Simulation summary

quartz (silicon dioxide) in P3_221, No. 154, pair made of an As-for-Si substitution and the H interstitial, N↑ − N↓ equivalent to 1 μB at q = +1 and 0 μB at q = 0, higher-lying local minimum at q = +1 | DD-r2SCAN (remark: it has rearranged away from the named sites; one charge is never the lowest (negative U); one vibration describes it poorly; such values missed their lab check) | dimensionless Huang–Rhys coupling constant S for the defect relaxing in charge state +1 from its charge 0 geometry 10 | effective phonon energy ħΩ in charge state +1, along the +1/0 configuration coordinate 166 meV | dimensionless Huang–Rhys coupling constant S for the defect relaxing in charge state 0 from its charge +1 geometry 12 | effective phonon energy ħΩ in charge state 0, along the +1/0 configuration coordinate 164 meV | free-to-bound emission linewidth at 0 K (electron capture in charge state +1) 0.51 eV | spectral width of the emission at T = 0 K (h⁺ capture, initial q = 0) 0.50 eV
monoclinic hafnia in P2_1/c, No. 14, Hf vacancy, N↑ − N↓ equivalent to 0 μB at q = -2 and 1 μB at q = -3, higher-lying local minimum at q = -2 | r2SCAN meta-GGA (remark: one charge is never the lowest (negative U); one vibration describes it poorly; from an extrapolated curve; such values missed their lab check) | dimensionless Huang–Rhys coupling constant S for the defect relaxing in charge state -2 from its charge -3 geometry 59